{"formula": "bare cubic TaN(100), distorted", "case": "surface Ta atom (bonded to 5 N, and to Cl of the adsorbate; 0.5 Å below the adsorbate-free surface's top heavy atom; one of 4 alike) beside reacted GeCl4 (split into Cl2Ge (on Ta) and 2 × Cl (on Ta)), coverage 0.65 per nm²", "xc": "RPBE ΔSCF on r²SCAN+rVV10 geometries", "remark": "its lab check passed, but had no case like this; the thin slab distorts; the surface is metastable, as it has a lower form; the slab is probably too thin, so it may be 0.4 eV off; other products may be lower", "ΔBE(Ta 4f7/2) vs. the substrate peak [eV]": 0.01}